Task: estimate the r2SCAN result for diffusion of the pair of substitutional F and a vacancy on N sites along the Σ3 (111)[1-10] symmetric tilt grain boundary in rock-salt TiN (remark: not checked against measurements).
Answer: segregation energy of the defect from the TiN lattice interior (negative = trapped at the boundary) -0.38 eV